Computed values

P substituting for Al at the Σ3 (111)[1-10] symmetric tilt grain boundary in NiAl with the CsCl structure, optimal segregation site, A = 0.57 nm² per solute atom
functional: r2SCAN meta-GGA
shortest P-Ni distance from the solute: 2.25 Å
shortest P-Al distance from the solute: 2.87 Å
Bader charge of the P solute: -0.52 e
Voronoi volume of the P solute: 11.5 Å³